compound & symmetry & functional & hole mass (harmonic mean over directions) [m_e] \\
\hline
In$_2$SeS & P3m1, #156 & PBE+D3 & 0.192 \\